| compound | space group | functional | enthalpy of formation [eV atom⁻¹] |
|---|---|---|---|
| KBaCu4O4 | I-4m2 | DFT-PBEsol | -1.09 |